Computed values

With r2SCAN+rVV10, we obtain for a single Co atom adsorbed at a close-packed step of Cu(100) an adsorption energy difference between the foot of the step and the terrace (step minus terrace, negative if the step is favored) of -0.521 eV. With DFT (r2SCAN), we obtain for interstitial O in amorphous In-Ga oxide (In:Ga = 3:1) (at a site where it rests at charge 0 as a peroxide ion, with O bonded to Ga at 2.03 Å, Ga at 2.03 Å, In at 2.22 Å, and O bonded to In at 2.25 Å, In at 2.29 Å) (remark: a learned potential made the glass; not checked against measurements, and a related check on crystals missed; the RPA puts such levels lower in energy; one site in one model) a transition level ε(0/-2) measured down from the CBM of 0.68 eV.